Computed values

Experiment gives unstrained CuCNS (β, 2H, P63mc) a = 3.856, c = 10.97 Å (single crystal, X-ray diffraction). Experiment gives unstrained CuCNS (orthorhombic, Pbca) a density of 2.98 g/cm³. Calculations on CuCNS (P63mc) (+1% biaxial strain in the (10-10) plane) with DFT (r2SCAN) yield a lattice constant c of 11.02 Å, a density of 2.953 g/cm³, a mean distance to the nearest neighbour of 1.472 Å, a shortest distance from Cu to its first shell of neighbours of 1.891 Å, a longest distance from Cu to its first shell of neighbours of 1.891 Å and a strain normal to the (10-10) plane of -1.170 %.

With r2SCAN+rVV10, we obtain for WOI4 (I4/m) a density of 6.344 g/cm³, a mean distance to the nearest neighbour of 2.429 Å, a lattice constant a of 9.880 Å, a lattice constant c of 3.794 Å and a mean distance from the I site to its first shell of neighbours of 2.695 Å.

Calculations on ZrNa2Cl6 (I4/m) with evGW@r2SCAN yield a theoretical band gap of 7.49 eV.

With DFT (r2SCAN), we obtain for BiInScO2 (I4mm) (-2.4% biaxial strain in the (001) plane) a density of states within about 0.2 eV of the Fermi level of 0.175 states/eV per atom, an energy relative to the unstrained cell of 13.93 meV/atom and a mean in-plane stress, positive in tension of -5.356 GPa.

With hybrid DFT (HSE06), we obtain for CsCl-type RuZr a density of states within about 0.4 eV of the Fermi level of 0.202 states/eV per atom and a highest zone-centre vibration of the computed cell of 232.0 cm⁻¹.

With DFT (LDA), we obtain for GaIn2Te2Se (P-3m1) (+1.5% biaxial strain in the (11-20) plane) (remark: doubtful) a density of states within about 0.2 eV of the Fermi level of 0.396 states/eV per atom.

With hybrid DFT (HSE06), we obtain for Sc6As2PSe3 (C2/m) a volume of 19.9 Å³/atom.

Calculations on Ir2Nb3Ta3 (Pmm2) with SevenNet-0 (machine-learned potential) (remark: without LO-TO splitting) yield a highest zone-center phonon of 234 cm-1.